Computed values

With DFT-HSE06, we obtain for a Si dangling bond (backed by two Si and one O) with P in place of the Si near the interface of HfO2/SiO2 on Si(001) (depth 0.5 Å in the Si, lower (001) face against SiO2, interface 4) (remark: one site in one model; shallow levels aren't counted) a stable charge across the gap of Si of 0.00 e. With DFT-r2SCAN, we obtain for a normal Si-Si bond close to the Si(001)/SiO2 interface in model 3 (d = 1.6 Å into Si from interface 1, site coordinated by 1 O and 3 Si atoms) (remark: one site in one model; shallow levels aren't counted) a stable charge across the gap of Si of 0.00 e. With HISS, we obtain for near-interface regular Si-Si bond in Si4O5N2 on Si(001) (d_int = 1.0 Å (in Si, from interface #1)) (remark: one site in one model; shallow levels aren't counted) a stable charge across the gap of Si of 0.00 e. Calculations on an N dangling bond (backed by two Si) with added H near the interface of Si3N4 on Si(001) (4.1 Å into the amorphous Si3N4 from interface 2) with HISS (remark: one site in one model; shallow levels aren't counted; a lower structure may be missing) yield a stable charge across the gap of Si of 0.00 e. Calculations on a Si vacancy near the interface of HfO2 on Si(001) (0.3 Å into the Si from interface 1, the upper (001) face of Si against HfO2, at a site bonded to 2 O + 2 Si) with HISS (remark: one site in one model; shallow levels aren't counted; includes a wider rearrangement of the stack) yield a stable charge across the gap of Si of 0.00 e. With DFT-r2SCAN, we obtain for near-interfacial oxygen vacancy in the Al2O3/Si(001) system (depth 0.2 Å in a-Al2O3 from interface 1, top Si(001) face/Al2O3, site bound to 2 Si and 1 Al) (remark: one site in one model; shallow levels aren't counted) a stable charge across the gap of Si of 0.00 e.